First-principles data

PBEsol + Boltzmann transport with a constant relaxation time run on Pd5InSe in P4/mmm, r2SCAN structure (remark: the same calculation in r2SCAN missed its lab check on Hall coefficients for a constant mean free path) finished: ordinary weak-field Hall coefficient at 295 K (negative if electron-like) (field along a) = 0.807 ×10⁻¹⁰ m³/C, ordinary weak-field Hall coefficient at 295 K (negative if electron-like) (field along c) = -3.12 ×10⁻¹⁰ m³/C, ordinary weak-field Hall coefficient at 295 K (negative if electron-like) (averaged over directions) = -0.500 ×10⁻¹⁰ m³/C
LAK + Boltzmann transport with a constant relaxation time run on Mg4Ir7As6 in #229, r2SCAN-relaxed structure (remark: the same calculation in r2SCAN missed its lab check on Hall coefficients for a constant mean free path) finished: ordinary weak-field Hall coefficient at 295 K (negative if electron-like) = 5.58 ×10⁻¹⁰ m³/C
LAK + Boltzmann transport with a constant relaxation time run on LiRhSn4 in #140, r2SCAN-relaxed structure (remark: the same calculation in r2SCAN missed its lab check on Hall coefficients for a constant mean free path; a component's sign depends on the scattering that is assumed; may not be converged; so anisotropic that a polycrystal's value can lie far from the mean) finished: ordinary weak-field Hall coefficient at 295 K (negative if electron-like) (field along a) = 2.54 ×10⁻¹⁰ m³/C, ordinary weak-field Hall coefficient at 295 K (negative if electron-like) (field along c) = 11.0 ×10⁻¹⁰ m³/C, ordinary weak-field Hall coefficient at 295 K (negative if electron-like) (averaged over directions) = 5.35 ×10⁻¹⁰ m³/C
r²SCAN+SOC + Boltzmann transport with a constant mean free path run on Ca2AgSi3 in Fmmm, r2SCAN structure, axes a < b < c (remark: the same calculation in r2SCAN missed its lab check; the mean Hall coefficient's sign depends on the scattering that is assumed; so anisotropic that a polycrystal's value can lie far from the mean) finished: ordinary weak-field Hall coefficient at 295 K (negative if electron-like) (field along a) = -2.19 ×10⁻¹⁰ m³/C, ordinary weak-field Hall coefficient at 295 K (negative if electron-like) (field along b) = -16.7 ×10⁻¹⁰ m³/C, ordinary weak-field Hall coefficient at 295 K (negative if electron-like) (field along c) = 13.6 ×10⁻¹⁰ m³/C, ordinary weak-field Hall coefficient at 295 K (negative if electron-like) (averaged over directions) = -1.77 ×10⁻¹⁰ m³/C
r²SCAN+SOC + Boltzmann transport with a constant relaxation time run on La4Si4I3 in #12, crystal structure from r²SCAN, cell edges b, c, a in order of increasing length (remark: the same calculation in r2SCAN missed its lab check on Hall coefficients for a constant mean free path; without dispersion, so weakly bound layers or chains may lie too far apart; may not be converged; so anisotropic that a polycrystal's value can lie far from the mean; numerically unsure, as it hardly conducts in one direction) finished: ordinary weak-field Hall coefficient at 295 K (negative if electron-like) (averaged over directions) = 2.66 ×10⁻¹⁰ m³/C
r²SCAN+SOC + Boltzmann transport with a constant mean free path run on Zr2Ni3Si4 in #64, r2SCAN-optimized geometry with lattice parameters a < c < b (remark: the same calculation in r2SCAN missed its lab check; a component's sign depends on the scattering that is assumed; so anisotropic that a polycrystal's value can lie far from the mean) finished: ordinary weak-field Hall coefficient at 295 K (negative if electron-like) (field along a) = 7.86 ×10⁻¹⁰ m³/C, ordinary weak-field Hall coefficient at 295 K (negative if electron-like) (field along b) = 2.46 ×10⁻¹⁰ m³/C, ordinary weak-field Hall coefficient at 295 K (negative if electron-like) (field along c) = -0.769 ×10⁻¹⁰ m³/C, ordinary weak-field Hall coefficient at 295 K (negative if electron-like) (averaged over directions) = 3.18 ×10⁻¹⁰ m³/C
PBEsol + Boltzmann transport with a constant mean free path run on hexagonal BaZrSe3, r2SCAN-relaxed structure (remark: the same calculation in r2SCAN missed its lab check; without dispersion, so weakly bound layers or chains may lie too far apart; its Fermi surface is small, so slight doping could change this greatly; it has a gap, or nearly one, in some functional, so may be no metal; the mean Hall coefficient's sign depends on the scattering that is assumed; may not be converged) finished: ordinary weak-field Hall coefficient at 295 K (negative if electron-like) (field along a) = -115 ×10⁻¹⁰ m³/C, ordinary weak-field Hall coefficient at 295 K (negative if electron-like) (field along c) = 191 ×10⁻¹⁰ m³/C, ordinary weak-field Hall coefficient at 295 K (negative if electron-like) (averaged over directions) = -12.8 ×10⁻¹⁰ m³/C
r²SCAN + Boltzmann transport with a constant relaxation time run on La2RhSi3 in P6/mmm, r2SCAN structure (remark: this method missed its lab check on Hall coefficients for a constant mean free path) finished: ordinary weak-field Hall coefficient at 295 K (negative if electron-like) (field along a) = -1.49 ×10⁻¹⁰ m³/C, ordinary weak-field Hall coefficient at 295 K (negative if electron-like) (field along c) = 32.5 ×10⁻¹⁰ m³/C, ordinary weak-field Hall coefficient at 295 K (negative if electron-like) (averaged over directions) = 9.83 ×10⁻¹⁰ m³/C